rev-vdW-DF2//r2SCAN+rVV10 gives the reaction Co* + 2 Cl* + PEt3(g) → Co vacancy + CoCl2(PEt3)(g) at a top Co atom (originally bonded to 5 Cl) on (10-14) surface of CoCl2 (in-plane supercell area: 1.49 nm2) (remark: not checked against measurements; another spin state is close in energy; its electronic state is in doubt) an overall reaction energy per removed atom of 0.56 eV.
rev-vdW-DF2//r2SCAN+rVV10 gives the reaction Mg* + 2 Cl* + 2 H2(g) → Mg vacancy + MgH2(g) + 2 HCl(g) at a top Mg atom (originally bonded to 5 Cl) on (10-14) surface of MgCl2 (in-plane supercell area: 1.56 nm2) (remark: r2SCAN+rVV10 missed its lab check on which materials etch) an overall reaction energy per removed atom of 6.71 eV.
RPBE//r2SCAN+rVV10 predicts that the reaction Hf* + 4 F* + 3 SiBr4(g) → HfFBr3(g) + 3 SiFBr3(g) at the added Hf atom (originally bonded to 6 F) on HfF4(100) with one added HfF4 unit (1.52 nm² cell) (remark: r2SCAN+rVV10 missed its lab check on which materials etch) has an overall reaction energy per removed atom of -0.81 eV.
RPBE//r2SCAN+rVV10 predicts that the reaction Zr* + 4 F* + 3 Si(CH3)3(OCH3)(g) → Zr vacancy + ZrF(OCH3)3(g) + 3 SiF(CH3)3(g) at a top Zr atom (originally bonded to already come out onto the surface, 6.4 Å from its site, and has 6 F) on fluorinated (-111) facet of m-ZrO2 carrying 18.0 F per square nanometre (after surface restructuring, in a cell of 1.33 nm²) (remark: r2SCAN+rVV10 missed its lab check on which materials etch; the surface has many rebuilt forms, and lower ones may exist; the surface is metastable, as it has a lower form) has an overall reaction energy per removed atom of 0.55 eV.
HSE06-D3(BJ)//r2SCAN+rVV10 predicts that the reaction Y* + 3 F* + 3 SiCl4(g) → Y vacancy + YCl3(g) + 3 SiFCl3(g) at a top Y atom (originally bonded to 3 O and 3 F) on F-terminated bixbyite Y2O3(111) (3.1 F nm⁻²) (in-plane supercell area: 1.94 nm2) (remark: r2SCAN+rVV10 missed its lab check on which materials etch) has an overall reaction energy per removed atom of 7.18 eV.
RPBE//r2SCAN+rVV10 gives the etch reaction LaF3(s) + 2 Hhfac(g) → LaF(hfac)2(g) + 2 HF(g) of bulk LaF3 in P-3c1 (remark: only r2SCAN+rVV10 has a lab check's verdict) an overall reaction energy per removed atom of 1.89 eV.
ωB97M-V//r2SCAN+rVV10 predicts that the reaction Hf* + 4 F* + 2 CH4(g) → Hf vacancy + HfF2(CH3)2(g) + 2 HF(g) at a top Hf atom (originally bonded to 6 F) on (100) surface of HfF4 (in-plane supercell area: 1.52 nm2) (remark: r2SCAN+rVV10 missed its lab check on which materials etch) has an overall reaction energy per removed atom of 8.24 eV.
HSE06-D3(BJ)//r2SCAN+rVV10 gives the reaction Al* + 3 HCl(g) + 2 NH3(g) → Al vacancy holding 3 H + AlCl3(NH3)2(g) at a top Al atom (originally bonded to 3 O) on bare amorphous Al2O3 surface (in-plane supercell area: 1.11 nm2) (remark: not checked against measurements; one patch of a glass that a learned potential made) an overall reaction energy per removed atom of -4.66 eV.
r2SCAN+rVV10 gives the reaction Sn* + 4 F* + 2 H2(g) → Sn vacancy + SnH2F2(g) + 2 HF(g) at a top Sn atom (originally bonded to 5 O and 1 F) on surface-fluorinated rutile-type SnO2(110) with an areal F density of 9.3 nm⁻² (in-plane supercell area: 1.29 nm2) (remark: this method missed its lab check on which materials etch; sensitive to the slab's thickness) an overall reaction energy per removed atom of 6.51 eV.
rev-vdW-DF2//r2SCAN+rVV10 gives the reaction In* + 3 HCl(g) + TMEDA(g) → In vacancy holding 3 H + InCl3(TMEDA)(g) (TMEDA = tetramethylethylenediamine) at a top In atom (originally bonded to 5 O) on clean bixbyite In2O3(111) (in-plane supercell area: 1.78 nm2) (remark: not checked against measurements; the last uptake includes an O atom's return to its site) an overall reaction energy per removed atom of -3.02 eV.
ωB97M-V//r2SCAN+rVV10 gives the reaction Al* + 3 F* + 3 Zn(C2H5)2(g) → Al(C2H5)3(g) + 3 ZnF(C2H5)(g) at the added Al atom (originally bonded to 5 F) on α-AlF3(01-12) + 1 AlF3 (in-plane supercell area: 1.92 nm2) (remark: r2SCAN+rVV10 missed its lab check on which materials etch) an overall reaction energy per removed atom of 5.61 eV.
ωB97M-V//r2SCAN+rVV10 predicts that the reaction Y* + 3 F* + 2 CH4(g) → Y vacancy + YF(CH3)2(g) + 2 HF(g) at a top Y atom (originally bonded to 8 F) on YF3(010) (1.66 nm² cell) (remark: r2SCAN+rVV10 missed its lab check on which materials etch) has an overall reaction energy per removed atom of 12.08 eV.
HSE06-D3(BJ)//r2SCAN+rVV10 predicts that the etch reaction ZrF4(s) + HNMe2(g) → ZrF3(NMe2)(g) + HF(g) of ZrF4 (bulk) in C2/c (remark: only r2SCAN+rVV10 has a lab check's verdict) has an overall reaction energy per removed atom of 3.35 eV.
ωB97M-V//r2SCAN+rVV10 predicts that the etch reaction LaCl3(s) + pyridine(g) → LaCl3(py)(g) (py = pyridine) of LaCl3 (bulk) in P63/m (remark: only r2SCAN+rVV10 has a lab check's verdict) has an overall reaction energy per removed atom of 2.37 eV.
HSE06-D3(BJ)//r2SCAN+rVV10 predicts that the reaction Al* + 3 F* + 3 CH3OH(g) → Al vacancy + Al(OCH3)3(g) + 3 HF(g) at a top Al atom (originally bonded to 4 F and 2 O) on amorphous form of AlOF (after surface restructuring, in a cell of 1.39 nm²) (remark: r2SCAN+rVV10 missed its lab check on which materials etch; one site of one small amorphous model) has an overall reaction energy per removed atom of 6.75 eV.
HSE06-D3(BJ)//r2SCAN+rVV10 gives the reaction Hf* + 4 F* + TMEDA(g) → Hf vacancy + HfF4(TMEDA)(g) (TMEDA = tetramethylethylenediamine) at a top Hf atom (originally bonded to 5 F and 1 O) on amorphous HfO2 with 6.7×10¹⁴ F atoms/cm² (in-plane supercell area: 1.19 nm2) (remark: not checked against measurements; one patch of a glass that a learned potential made; the surface is metastable, as it has a lower form) an overall reaction energy per removed atom of 2.06 eV.